Simulation summary

Crystal; Symmetry; System; Theory; Mean nearest-neighbour (NN) spacing [Å]; Slab thickness between the outermost nuclei [Å]; Shortest nearest-neighbor distance [Å]
CaMgSc2Zn4; R-3m; (10-10) surface, 5.4 Å film; r2SCAN; 2.750; 5.374; 2.563
V5Mo; Cmmm; (100) surface, 4.2 Å film; r2SCAN; 2.422; 2.017; 2.406